DFT results

DFT-PBEsol run on ordered Sc0.375In0.125Al0.5N (Pm, No. 6), O incorporated on the N sublattice (O(N)) (site 3 of 8), 4.17% O (remark: doubtful) finished: net spin magnetisation per cell = 0.333 μB, maximum site-projected spin moment = 0.034 μB
vdW-DF-C09 run on BaCrS2 (P4/nmm, No. 129), Cu incorporated on the Cr sublattice (Cu(Cr)), 1 in 8 finished: net spin magnetisation per cell = 3.031 μB, maximum site-projected spin moment = 3.516 μB
DFT-r2SCAN run on FrAg2CuSe2 (C2/m), Mg substituting for Ag, 1 in 8 (remark: doubtful: the moment doesn't fit the electron count, so bands are partly filled on this k-mesh) finished: net spin magnetisation per cell = 0.890 μB, maximum site-projected spin moment = 0.096 μB
LAK run on CuAsO4 (C2/c), N substituting for O (site 2 of 2), 12.5% N finished: net spin magnetisation per cell = 1 μB, maximum site-projected spin moment = 0.695 μB
MS0 run on Al7P5As2 (R3m, No. 160), neutral Al monovacancy (V(Al)) (site 5 of 7), 56-atom cell (remark: doubtful: the moment doesn't fit the electron count, so bands are partly filled on this k-mesh) finished: net spin magnetisation per cell = 1.223 μB, maximum site-projected spin moment = 0.297 μB
AM05 run on CsKSeF6 (P312, No. 149), neutral Li interstitial (Li(i)), 27-atom cell finished: net spin magnetisation per cell = 1 μB, maximum site-projected spin moment = 0.185 μB
optPBE-vdW run on ordered Na0.8Li0.2I (Immm, No. 71), neutral I monovacancy (V(I)) (site 1 of 3), 50-atom cell finished: net spin magnetisation per cell = 1.002 μB, maximum site-projected spin moment = 0.013 μB
rVV10 run on H3Sn2PCO3Cl2 (P-1), Si substituting for P, 1 in 4 finished: net spin magnetisation per cell = 1 μB, maximum site-projected spin moment = 0.150 μB
r2SCAN+D4 run on ordered In0.4Al0.6P0.2Sb0.8 (Imm2, No. 44), neutral Al monovacancy (V(Al)) (site 2 of 3), 50-atom cell (remark: doubtful: the moment doesn't fit the electron count, so bands are partly filled on this k-mesh) finished: net spin magnetisation per cell = 1.25 μB, maximum site-projected spin moment = 0.195 μB
WC run on BaCF (C2/m, No. 12), As incorporated on the C sublattice (As(C)), 1 in 8 finished: net spin magnetisation per cell = 1 μB, maximum site-projected spin moment = 0.212 μB
r2SCAN+D3(BJ) run on chalcopyrite ZnSiP2 (I-42d), Rh substituting for Zn, 1 in 8 (remark: doubtful) finished: net spin magnetisation per cell = 0.333 μB, maximum site-projected spin moment = 0.104 μB
DFT-PBEsol run on KTcCl3 (Cc, No. 9), neutral native Tc interstitial (Tc(i)), 40-atom cell finished: net spin magnetisation per cell = 1 μB, maximum site-projected spin moment = 0.551 μB